BaMo2S3 [P-1, no. 2]
functional: DFT-r2SCAN
net spin moment: 0.00 μB per atom

ZrGe7O16 [C2, no. 5]
functional: DFT-PBEsol
net spin moment: 0.00 μB per atom

PbHg3S4 [I-42m, no. 121]
functional: DFT-r2SCAN
net spin moment: 0.00 μB per atom

V2MnB2 [P4/mbm]
functional: DFT-r2SCAN
net spin moment: 0.00 μB per atom

HfTaGa6 [P4/mmm, no. 123]
functional: r2SCAN+rVV10
net spin moment: 0.00 μB per atom

IrPt14CuSi8 [P-42m, no. 111]
functional: OFR2
net spin moment: 0.00 μB per atom

GaZr2SbTe2 [P-4m2, no. 115]
functional: DFT-r2SCAN
net spin moment: 0.00 μB per atom

chromium borate [Pnma, no. 62]
functional: DFT-HSE06
net spin moment: 0.00 μB per atom

β-domeykite (tricopper arsenide) [P6_3cm, no. 185]
functional: DFT-r2SCAN
net spin moment: 0.00 μB per atom

Y2FeIr5B2 [P4/mbm, no. 127]
functional: DFT-r2SCAN
net spin moment: 0.45 μB per atom

Mo3Ir3Pd [P6_3/m, no. 176]
functional: r2SCAN+rVV10
net spin moment: 0.00 μB per atom

defect spinel Zn2Ti3O8
functional: DFT-HSE06
net spin moment: 0.00 μB per atom

BaLa2V2O7 [I4/mmm, no. 139]
functional: DFT-r2SCAN
net spin moment: 0.00 μB per atom

AgGaSiS4 [I-4]
functional: DFT-r2SCAN
net spin moment: 0.00 μB per atom

gallium monofluoride [P4/nmm, no. 129]
functional: DFT-r2SCAN
net spin moment: 0.00 μB per atom

Li2RuAl [F-43m]
functional: DFT-r2SCAN
net spin moment: 0.00 μB per atom

Rb2In6WMo23Se10S14 [Pm, no. 6]
functional: r2SCAN+rVV10
net spin moment: 0.00 μB per atom

Hf12Ga4Sn5B12 [P31m, no. 157]
functional: DFT-r2SCAN
net spin moment: 0.00 μB per atom

CaPrGe3 [Cmcm]
functional: DFT-r2SCAN
remark: 4f moments left out
net spin moment: 0.00 μB per atom

Tb2Sc2SnSiO [C2/m]
functional: DFT-r2SCAN
remark: 4f moments left out; the magnetic order is undecided
net spin moment: 0.22 μB per atom

ZrMo4C4 [C2/m, no. 12]
functional: PBE0
net spin moment: 0.00 μB per atom

pyrite-type silica
functional: DFT-r2SCAN
net spin moment: 0.00 μB per atom

Sr2CeOsO6 [P2_1/c, no. 14]
functional: DFT-r2SCAN
net spin moment: 0.00 μB per atom

BeGeB2N4 [I-4, no. 82]
functional: DFT-r2SCAN
net spin moment: 0.00 μB per atom